First-principles data

Calculations on Ag3VSeS3 (space group R3m) with r²SCAN+rVV10 yield a mean electron mass of 5.80 electron masses.